formula	symmetry	method	remark	magnetization M [Bohr magnetons per atom]
Mn3Ag3O4	R-3m	DFT-PBEsol	not the ground state	1.40